{"compound": "Ti2Co2SnTe", "space_group": "I-42d", "method": "r2SCAN+rVV10", "E_f [eV per atom]": -0.57}
{"compound": "GeSi", "space_group": "R-3m", "method": "r²SCAN", "E_f [eV per atom]": 0.01}
{"compound": "TlNbI3Br2Cl", "space_group": "P1", "method": "r2SCAN+rVV10", "E_f [eV per atom]": -0.86}
{"compound": "MgAlSiAs3", "space_group": "C2221", "method": "r²SCAN", "E_f [eV per atom]": -0.47}
{"compound": "AlTiNbO6", "space_group": "P42nm", "method": "r²SCAN", "E_f [eV per atom]": -3.15}
{"compound": "HfZr2N3", "space_group": "P-3m1", "method": "r²SCAN", "E_f [eV per atom]": -1.94}
{"compound": "Pb3Cd2O8", "space_group": "P63mc", "method": "r2SCANh", "E_f [eV per atom]": -1.02}
{"compound": "Li8Cu16GaSi7", "space_group": "Fm-3m", "method": "r²SCAN", "E_f [eV per atom]": -0.21}